{"compound": "VNi5", "space_group": "P4/mmm", "method": "DFT (LDA)", "density of states N(E) averaged over approximately EF ± 0.2 eV [states/eV per atom]": 1.585, "degree of spin polarisation around EF [%]": -45.60, "largest single-site spin moment (m_max) [μ_B]": 0.559}
{"compound": "HfNb5C3N3", "space_group": "P3m1", "method": "PBEsol+DMFT", "largest long-lived d-shell local moment in the paramagnetic state [μ_B]": 0.097, "largest unscreened (instantaneous) d-shell local moment [μ_B]": 1.654, "mass enhancement factor": 1.063}
{"compound": "Cs2HgPbSe4", "space_group": "I-4", "method": "DFT (r2SCAN)", "average volume per atom [Å³ per atom]": 37.6}
{"compound": "CuInBr4", "space_group": "I-4", "method": "DFT-PBEsol", "calculated lowest direct bandgap [eV]": 1.130}
{"compound": "Na2ZrCl6", "space_group": "R-3", "method": "PET-OMAD-S+D3(BJ) (machine-learned potential)", "average volume per atom [Å³ per atom]": 24.0}
{"compound": "SrCa5Ga4As8", "space_group": "C2", "method": "HISS", "average volume per atom [Å³ per atom]": 24.8}
{"compound": "Zr3S2Se4", "space_group": "P-3m1", "system": "(0001) in-plane biaxial strain of -2%", "method": "GFN1-xTB (tight binding)", "remark": "doubtful: it relaxed to a cell whose proportions differ from the given one's by over 8%", "frequency of the lowest Γ-point optical mode (negative values denote imaginary frequencies) [1/cm]": 18.05}
{"compound": "CdSn3S4", "space_group": "P4/mmm", "method": "DFT (LDA)", "frequency of the lowest Γ-point optical mode (negative values denote imaginary frequencies) [1/cm]": 28.93}